DFT results

Task: estimate the hybrid DFT (HSE06) result for the (0001) surface of Mg4Nb2O9 (P-3c1) (ending in Mg over 3 O, from the bulk band edges).
Answer: IP 6.5 eV

Task: estimate the DFT (r2SCAN) result for the Ca3BiO6 (10-11) surface (R-3, no. 148) (top layer a half layer of Bi, then CaO2).
Answer: surface formation energy 0.6 J/m2